Simulation summary

ZnGeO3 [Pnma], Cd substituting for Zn, 1 in 8 | SOGGA11 | substitution energy 0.81 eV
trigonal Pt<sub>2</sub>Si [P31m, trigonal], Si-site Li (Li<sub>Si</sub>) (9-fold site), on 1 of 9 sublattice sites | r²SCAN | substitution energy 1.06 eV
m-ZrO<sub>2</sub>, Zr-site Ca (Ca<sub>Zr</sub>), on 1 of 8 sublattice sites | GGA-PBEsol | substitution energy 6.54 eV
rhombohedral ordered Cd<sub>0.5</sub>Hg<sub>0.5</sub>S<sub>0.25</sub>Se<sub>0.75</sub> [R3m, rhombohedral], Se-site Te (Te<sub>Se</sub>) (next to 3 Cd and 1 Hg), on 1 of 12 sublattice sites | r²SCAN | substitution energy 0.45 eV
CrB-type NiB, Ni-site Ga (Ga<sub>Ni</sub>), on 1 of 12 sublattice sites | MACE-MPA-0 (machine-learned potential) | substitution energy 2.13 eV
hexagonal WSi<sub>2</sub>, W-site Mg (Mg<sub>W</sub>), on 1 of 9 sublattice sites | r²SCAN | substitution energy 2.49 eV
trigonal PNO [P3<sub>2</sub>, trigonal], P-site As (As<sub>P</sub>), on 1 of 18 sublattice sites | LDA (remark: doubtful: it includes the strain energy of another functional's geometry) | substitution energy 3.87 eV
monoclinic Ba<sub>3</sub>Pd<sub>7</sub>In<sub>2</sub> [C2/m, monoclinic], In-site Tl (Tl<sub>In</sub>), on 1 of 6 sublattice sites | PET-OMAD-S (machine-learned potential) | substitution energy 0.61 eV
ZrTi2Sn2S10 [P3m1], N substituting for S (site 6 of 10), 1 in 30 | rVV10 | substitution energy 2.74 eV
monoclinic La<sub>4</sub>PtSeS<sub>2</sub> [P2/m, monoclinic], Se-site Te (Te<sub>Se</sub>), on 1 of 4 sublattice sites | mBEEF (remark: doubtful: it includes the strain energy of another functional's geometry) | substitution energy 1.09 eV
tetragonal NaSe<sub>2</sub> [I-42d, tetragonal], Na-site Sr (Sr<sub>Na</sub>) (site 1 of 2), on 1 of 16 sublattice sites | GGA-PBEsol | substitution energy -1.61 eV
rhombohedral ordered GeSe<sub>0.5</sub>Te<sub>0.5</sub> [R3m, rhombohedral], Te-site Br (Br<sub>Te</sub>), on 1 of 7 sublattice sites | SCAN (remark: doubtful: it includes the strain energy of another functional's geometry) | substitution energy 0.23 eV
Zr2GaC [R3m], Li substituting for Ga, 1 in 7 | GGA-PBEsol | substitution energy 1.82 eV
rhombohedral Ta<sub>2</sub>Nb<sub>2</sub>TiC<sub>5</sub> [R3m, rhombohedral], Nb-site Hf (Hf<sub>Nb</sub>) (site 2 of 2), on 1 of 8 sublattice sites | SG4 (remark: doubtful: it includes the strain energy of another functional's geometry) | substitution energy -0.69 eV
cubic VCr<sub>4</sub>Al [F-43m, cubic], Cr-site Fe (Fe<sub>Cr</sub>), on 1 of 16 sublattice sites | HSE06 | substitution energy 0.34 eV
Al4Zr2C5 [C2/m], Pb substituting for Al (site 1 of 2), 1 in 12 | r²SCAN (remark: doubtful: two programs disagree under PBEsol) | substitution energy 4.00 eV
Hf2Rh [Fd-3m], Sc substituting for Hf (6-fold site), 1 in 16 | MACE-MPA-0 (machine-learned potential) | substitution energy 0.00 eV
orthorhombic Mg<sub>2</sub>InPN<sub>4</sub> [Pmn2<sub>1</sub>, orthorhombic], In-site Ge (Ge<sub>In</sub>), on 1 of 8 sublattice sites | MACE-MPA-0 (machine-learned potential) | substitution energy 0.12 eV
rhombohedral HfTeH<sub>2</sub> [R3m, rhombohedral], Te-site I (I<sub>Te</sub>), on 1 of 16 sublattice sites | LDA (remark: doubtful: it includes the strain energy of another functional's geometry) | substitution energy 0.40 eV
tetragonal PtNi<sub>3</sub>CuAl<sub>3</sub> [P4mm, tetragonal], Pt-site Co (Co<sub>Pt</sub>), on 1 of 4 sublattice sites | LDA (remark: doubtful: it includes the strain energy of another functional's geometry) | substitution energy 0.97 eV
orthorhombic Ru<sub>6</sub>GeSi<sub>5</sub> [Pmmm, orthorhombic], Ru-site Mn (Mn<sub>Ru</sub>) (14-fold site), on 1 of 12 sublattice sites | r²SCAN | substitution energy 0.93 eV
monoclinic Nb<sub>5</sub>AlSn<sub>2</sub> [C2/c, monoclinic], Nb-site Ta (Ta<sub>Nb</sub>) (15-fold site), on 1 of 20 sublattice sites | PET-MAD-S 1.6 (machine-learned potential) (remark: doubtful) | substitution energy 0.25 eV
cubic Te [Pm-3m, cubic], substitutional In impurity (In<sub>Te</sub>), on 1 of 64 sublattice sites | rev-vdW-DF2 (remark: doubtful: it includes the strain energy of another functional's geometry) | substitution energy -0.73 eV
trigonal GaAl<sub>2</sub>PSb<sub>2</sub> [P3m1, trigonal], Al-site In (In<sub>Al</sub>) (next to 4 Sb), on 1 of 18 sublattice sites | N12 (remark: doubtful: it includes the strain energy of another functional's geometry) | substitution energy 0.23 eV